First-principles data

LiAgIn2Se3Te (space group P1, No. 1) was studied in GGA-PBEsol (remark: doubtful), where its orientationally averaged electronic relative permittivity εr,∞ equals 8.339 and its long-wavelength refractive index n∞ averaged over polarisation directions equals 2.888. Within GGA-PBEsol, NbVW2 (space group Fm-3m, No. 225) is found to have a V/N of 15.3 Å³/atom.